Calculated properties

| Formula | Space group | Method | Computed energy gap [eV] |
|---|---|---|---|
| Na4UO5 | I4/m | HSE | 4.1 |
| Lu2ZrO2I4 | P3m1, No. 156 | optB86b-vdW | 0.2 |